Calculated properties

Formula	Symmetry	System	Functional	Result
CuInPI	I212121, No. 24	+4.5% shear strain between [010] and [001]	GGA-PBE	strain energy 2.520 meV/atom; shear stress 0.633 GPa
WCr3O8	Cmmm, No. 65	+0.8% biaxial strain in the (001) plane	MACE-MPA-0 (machine-learned potential)	strain energy 1.326 meV/atom; ⟨σ∥⟩ (tension positive) 2.444 GPa